DFT results

Cs$_3$InO$_3$ [C2/m]
functional: r2SCAN+rVV10
electron mass (at 8° from [101]): 0.38 m_e
electron mass (along b): 0.41 m_e
electron mass (at 4° from [10−1]): 0.57 m_e

NiCo$_2$O$_6$ [Cmce]
functional: r2SCAN+U+rVV10
electron mass (along a): 1.4 m_e
electron mass (along b): 1.5 m_e
electron mass (along c): 12 m_e

Rb$_8$Au$_2$O$_3$ [C2/m]
functional: r2SCAN+rVV10
electron mass (at 8° from a): 0.35 m_e
electron mass (along b): 0.66 m_e
electron mass (at 8° from the normal to the ab plane): 0.67 m_e

HfO$_2$ [Pmn2$_1$]
functional: r²SCAN
electron mass (along a): 0.76 m_e
electron mass (along c): 0.92 m_e
electron mass (along b): 30 m_e

ScSbO$_4$ [C2/c]
functional: r²SCAN
electron mass (at 5° from c): 0.39 m_e
electron mass (along b): 0.46 m_e
electron mass (at 5° from the normal to the bc plane): 0.72 m_e

AlBO$_3$ [Pnma]
functional: r²SCAN
electron mass (along a): 1.1 m_e
electron mass (along b): 1.1 m_e
electron mass (along c): 1.3 m_e

Ba$_3$Bi$_2$WO$_9$ [P$\bar{3}$c1]
functional: r²SCAN
electron mass (in the ab plane): 1.6 m_e
electron mass (along c): 2.6 m_e

Na2SrCaCl6 [R3]
functional: r2SCAN+rVV10
electron mass (in the ab plane): 0.43 m_e
electron mass (along c): 0.46 m_e